Calculated properties

PdY2Sb2 [P6_3mc]
functional: r2SCAN+rVV10
transmittance of daylight through a film 200 nm thick: 0.00 %
plasmonic quality −ε1/ε2 at 555 nm: 0.00
reflectance at 555 nm: 44 %
contrast of the reflectance between polarisations at 555 nm: 3 points

Cu2HgSnTe4 [I-42m]
functional: DFT-r2SCAN
transmittance of daylight through a film 200 nm thick: 0.00 %
plasmonic quality −ε1/ε2 at 555 nm: 0.00
reflectance at 555 nm: 33 %
contrast of the reflectance between polarisations at 555 nm: 3 points